First-principles data

ZnAlAsS (R3m) by r2SCAN -> mean atomic volume 21.3 Å³/atom
Rb2AgTaS4 (No. 70) by r2SCAN+rVV10 -> bulk modulus K 20 GPa
Ti2SnO6 (No. 136) by r2SCAN+rVV10 -> net magnetization 0.00 μ_B/atom
MgV2O5 (No. 63) by r2SCAN+rVV10 -> rigidity modulus 40 GPa, tensile modulus 108 GPa
BaSn3O4 (No. 190) by HSE06 -> computed minimum direct band gap 2.58 eV, computed Eg (with SOC) 2.57 eV, crystallographic density Dx 5.92 g/cm³, energy relative to competing phases 34 meV per atom
SrCaTi2O6 (No. 63) by HSE06 -> net magnetization 0.00 μ_B/atom
Sc4C3 (No. 220) by HSE06 -> computed minimum direct band gap 0.97 eV
GaAlSb2 (No. 115) by AMSET without the carriers' screening of phonons (r2SCAN's bands fitted to HSE06's, with spin-orbit coupling) -> n-type Seebeck coefficient S (10¹⁹ cm⁻³, 600 K, AMSET) -223 uV/K, intrinsic electron–polar-phonon scattering rate at 600 K 10.7 per ps, ratio of POP to total scattering rate for electrons in the pristine crystal at T = 600 K 78 %, electrical conductivity at an electron concentration of 10¹⁹ cm⁻³ and 600 K (AMSET) 643 S/cm
Ti5Mo3 (Pmm2) by r2SCAN -> rigidity modulus 24 GPa, tensile modulus 67 GPa
GaVO4 (Cmcm) by r2SCAN+U -> rigidity modulus 63 GPa, tensile modulus 160 GPa
Cu2GaAlSe2S2 (No. 5) by r2SCAN -> crystallographic density Dx 4.62 g/cm³, energy relative to competing phases 30 meV per atom, cohesive energy per atom 3.89 eV per atom
InSbTe2 (No. 166) by r2SCAN+rVV10 -> increase in Raman shift of the highest-energy Raman-allowed mode under a linear compression of 1% 4.27 cm^-1
Sc2Mg2Zr (No. 139) by Meep, on r2SCAN -> wire-grid polarizer extinction ratio at 193 nm 5.8 dB, transmittance of the wire-grid polariser at a wavelength of 193 nm 24 %
Mn2Fe3Al4 (No. 139), nonmagnetic calculation by r2SCAN -> crystallographic density Dx 6.22 g/cm³, cohesive energy per atom 3.92 eV per atom, total DOS at the Fermi energy 1.084 per eV per atom
KBa2Nb3O9 (P-3m1) by r2SCAN -> net magnetization 0.00 μ_B/atom
Li6Mg (R-3), (6-4-21) surface by r2SCAN -> surface energy 0.51 J m⁻²
CaMg4Sn2 (P42/mnm), (211) surface by r2SCAN -> E_vac − EF 3.72 eV
beta-calcium by anisotropic Eliashberg theory in r2SCAN -> anisotropic Migdal–Eliashberg critical temperature Tc (r²SCAN, SOC-corrected where applicable) 0.0 K
Cu2MgSiTe4 (No. 121) by Boltzmann equation in r2SCAN -> off-diagonal share of κ_lat at 300 K with the r2SCAN meta-GGA 1.11 %, ratio of κL in the most conductive direction to that in the least conductive at 300 K (Boltzmann transport, r²SCAN) 1.27, lattice contribution to the thermal conductivity along the least conducting axis at 300 K, calculated by solving the BTE with the r²SCAN functional 5.23 W/(m K), mean fractional phonon linewidth ⟨Γ/ω⟩ at T = 300 K from r²SCAN 1.2 %, mean κ_lat at T = 300 K obtained by solving the phonon Boltzmann equation with r2SCAN force constants 6.15 W/(m K)
Ti2Si (I4/mcm) by PBEsol -> bulk modulus K 149 GPa
beryllium nitride (Be3N2) (No. 206) by r2SCAN -> high-frequency dielectric constant ε∞ (r2SCAN) 4.31
V3Co20B6 (No. 225) by Meep, on r2SCAN -> wire-grid polarizer extinction ratio at 365 nm 33.8 dB, transmittance of the wire-grid polariser at a wavelength of 365 nm 68 %
Sr2CdSbP (No. 36), (130)-oriented surface by r2SCAN+rVV10 -> surface energy 0.69 J m⁻²
Mn2ScO6 (No. 136), temperature: 300 by Boltzmann equation in PET-OMat, on a structure that the potential relaxed and DFT didn't -> average phonon linewidth-to-frequency ratio at 300 K from the Boltzmann transport equation with a machine-learned interatomic potential 1.70 %, fractional contribution of the wave-like channel to κph at T = 300 K from the BTE using a machine-learning potential (MLP) 5.00 %, relative weight of the four-phonon channel in the scattering of phonons that carry heat, from MLIP-based Boltzmann transport at 300 K 7.0 %, phonon mean free path at 50% cumulative lattice thermal conductivity at 300 K (BTE, machine-learning potential) 26.0 nm
KAs (P212121) by an independent-particle absorption spectrum (r2SCAN, shifted to HSE06's gap) -> long-wavelength birefringence in the independent-particle approximation 0.518, variation of the optical absorption onset with polarisation 0.44 eV, n(0) (IPA) 2.61, electronic contribution to the relative permittivity at the independent-particle level 6.81, computed absorption onset relative to the band gap 0.02 eV
double perovskite LiLa2SbO6 by HSE06 -> E_f -2.70 eV per atom
TiIr3Al2 (No. 123) by a learned potential, quasi-harmonic to first order, on a structure that the potential relaxed and DFT didn't -> mean linear thermal expansivity at 300 K calculated with a machine-learned force field (MLFF) 7.1 ×10⁻⁶ K⁻¹, mean αL (ML potential, 300–1000 K) 7.7 ×10⁻⁶ K⁻¹, thermodynamic Grüneisen parameter at 300 K computed with a machine-learned interatomic potential 1.91, constant-volume temperature derivative of pressure at 300 K from a machine-learned force field 5.16 MPa/K, MLIP-predicted coefficient of thermal expansion αa at 300 K 7.8 ×10⁻⁶ K⁻¹, linear thermal expansion coefficient along the b axis at 300 K from a machine-learned potential 7.8 ×10⁻⁶ K⁻¹
Ho2Sc3Se6 (No. 12) by isotropic Eliashberg theory in r2SCAN -> isotropic Migdal–Eliashberg critical temperature 0.3 K
KInAl2Te4 (I422), (110) surface by r2SCAN -> valence band maximum below the vacuum level 4.29 eV
MoRu3 (No. 194) by r2SCAN -> signed spin polarisation of the current (majority +, minority −) 0.00 %, ħω_p (minimum over directions) 4.99 eV, largest principal plasma frequency 6.80 eV, ρλ figure of merit 6.9 10⁻¹⁶ Ω m², resistivity times electron mean free path along the axis where the product is smallest 4.7 10⁻¹⁶ Ω m², ρ0λ along the worst transport axis 9.1 10⁻¹⁶ Ω m²
Sc3SbTe2 (No. 71) by r2SCAN+rVV10, harmonic -> RMS displacement of Te along one axis at 298 K (r2SCAN+rVV10) 0.092 Å
hexagonal niobium disilicide, (22-43)-oriented surface by r2SCAN -> E_vac − EF 4.40 eV [experiment: NbSi2 (P6222): work function = 4.18 eV (298 K)]